We ran WC on KSr2O6I in R-3 and found that its theoretical E_g is 2.90 eV.

We ran PET-OMAD-S (machine-learned potential) on LaAgMgGa4 in P4/mmm and found that its incompressibility is 62 GPa.